- hydroxylated α-Al2O3(0001) surface with 15.3 bridging OH groups per nm², band of the bend of OH bonded to two Al (the lower in wavenumber of 2 such; 2 modes per cell) at the reacting site before the step O-H* + RuCp2 → O-Ru(C5H5)* + CpH, slab model with a cell area of 1.4 nm²: DFT (PBEsol) (remark: not checked against measurements; less sure, as it couples to atoms that were held) per-cell infrared absorption intensity for light polarized normal to the surface 4.8 km/mol
- reaction Al(CH3CH(CH2)CH3)3I* + Cu* → Al(CH3CH(CH2)CH3)2I* + Cu(CH3CH(CH2)CH3)* on Al/Cu-terminated η2-CuAl(001) (axes b < c < a): r2SCAN+rVV10//rev-vdW-DF2 (remark: this method puts whole depositions too far uphill) energy change of the surface reaction, each species adsorbed on its own -1.18 eV
- fluorinated β-Ga2O3(010), with 2.9 terminal F and 8.7 bridging F per nm², etch step *GaF3 + HCl(g) → *GaF3-Cl + H (on 1 O), where Cl is shared with Ga (HCl splitting its H-Cl bond), 1.37 nm² cell: HSE06-D3(BJ)//r2SCAN+rVV10 (remark: not checked against measurements; the surface is metastable, as it has a lower form) adsorption energy ΔE_ads of the unreacted species (more negative = more strongly bound) -0.62 eV, lowest-energy-product ΔE for the same dissociation, from separated reactants, bonding may differ from the equation -1.03 eV
- a-InGaZnO4 (cooling rate 3 K/ps), Ga atom (bonded to 4 O and 1 H; to 4 O without the defect; 1.95 Å from the defect) at an O vacancy with one H 2.9 Å away (charge -1; as H on metal; the missing O was bonded to 3 In; the metals nearest to the vacant site are In at 1.9 Å, In at 1.9 Å, In at 2.0 Å, Zn at 2.9 Å and Ga at 3.5 Å): LAK on r2SCAN geometries (remark: such values missed their lab check; a learned potential made the glass; metals trap two of the electrons, and in HSE06 such forms are almost never as stable as charge +1; includes a lasting rearrangement of the glass) quadrupole interaction constant C_Q of the ⁷¹Ga nucleus 6.2 MHz
- NH2/NH-terminated amorphous Si3N4 (4.3 NH2/nm², 4.3 NH/nm²), band of the Si-N stretch of NH2 bonded to Si (2 modes per cell) at the reacting site after the step N-H* + Hf(NMe2)4 → N-Hf(NMe2)3* + HNMe2, slab model with a cell area of 1.2 nm²: rev-vdW-DF2 (remark: one small patch, and a learned potential made the glass; the product may have lower forms) average bond length for the stretching mode 1.736 Å
- amorphous In2O3, O atom (of a hydroxyl; neighbours In at 2.15 Å (which has 6 O), In at 2.20 Å (6 O), In at 2.29 Å (6 O); H at 0.978 Å; 0.98 Å from the defect) at interstitial H (charge -1; as a hydroxyl; nearest metals In at 2.6 Å, In at 2.7 Å, In at 2.7 Å, In at 2.7 Å and In at 2.9 Å): HSE06 on r2SCAN geometries (remark: such values missed their lab check; a learned potential made the glass; it may ionize in a larger cell; metals trap two of the electrons, and in HSE06 such forms are almost never as stable as charge +1) ¹⁷O quadrupole coupling constant (C_Q) -6.29 MHz, asymmetry η_Q of the quadrupole coupling tensor 0.20
- monoclinic HfO2 (space group P2_1/c), hydrogen-indium pair (H(i)–In(Hf)), spin state with total moment 1 μB for defect charge +1 and 0 μB for defect charge 0: HISS (remark: the host also self-traps holes; from an extrapolated curve; such barriers missed their lab check, and real ones can be far lower) classical h⁺ capture barrier (CCD curve crossing, q_initial = 0) 0.06 eV, E_b (Marcus), hole capture, q = 0 0.07 eV
- amorphous In-Ga-Zn oxide (In:Ga:Zn = 2:3:1), O atom (bonded to 1 In and 2 Ga; 3.25 Å from the defect) at an O vacancy holding one H (charge -1; as H on metal; the missing O was bonded to 2 In and 2 Ga; nearest metals Ga at 1.8 Å, In at 2.4 Å, Ga at 2.5 Å, In at 3.1 Å and In at 3.3 Å): r2SCAN meta-GGA (remark: such values missed their lab check; a learned potential made the glass; it may ionize in a larger cell; metals trap two of the electrons, and in HSE06 such forms are almost never as stable as charge +1) ¹⁷O quadrupole coupling constant (C_Q) 5.74 MHz, asymmetry η_Q of the quadrupole coupling tensor 0.38